First-principles data

gaseous Sb(OEt)2, name: diethoxoantimony / ωB97X-D3(BJ) / Sb(center)–O(ligand) distance 1.954 Å / O–Sb–O valence angle 97 deg
gaseous SbO2Cl⁻, doublet, anion of: chlorodioxoantimony / ωB97X-D3(BJ) / Sb(center)–O(ligand) distance 1.841 Å / Sb–Cl separation 2.452 Å / θ(Cl–Sb–O) 104 deg / O–Sb–O valence angle 119 deg
second intermediate in the aqueous cleavage of the Sb-O bond of Sb(OH)2-OSb(OH)2 (a cluster model of the native oxide of a III-V compound of Sb) by acid hydrolysis with H3O⁺, 3 further explicit waters, etchant at 1 mol/L, associative path; at this point: adduct / B3LYP-D4/C-PCM / distance between the central Sb and the leaving O 2.268 Å
gaseous SbO⁻, triplet, anion of: antimony monoxide / ωB97X-D3(BJ) / Sb–O separation 1.863 Å
first intermediate in the aqueous cleavage of the Sb-O bond of Sb(OH)2-OSb(OH)2 (a cluster model of the native oxide of a III-V compound of Sb) by water, 3 further explicit waters, in pure water, associative path; at this point: adduct / B3LYP-D4/C-PCM / distance between the central Sb and the leaving O 2.011 Å
second transition state in the aqueous cleavage of the Sb-O bond of Sb(OH)2-OSb(OH)2 (a cluster model of the native oxide of a III-V compound of Sb) by HF2⁻, 3 further explicit waters, etchant at 1 mol/L, associative path; at this point: 2 H transfers / B3LYP-D4/C-PCM / distance between the central Sb and the leaving O 2.170 Å / magnitude of the imaginary vibrational frequency 671 cm-1
first intermediate in the aqueous cleavage of the Sb-O bond of Sb(OH)2-OSb(OH)2 (a cluster model of the native oxide of a III-V compound of Sb) by HF, 3 further explicit waters, etchant at 1 mol/L, associative path; at this point: adduct / B3LYP-D4/C-PCM / distance between the central Sb and the leaving O 2.122 Å / Sb–F bond distance (new bond) 2.219 Å / angle of the new bond relative to the bond to the leaving group 162 deg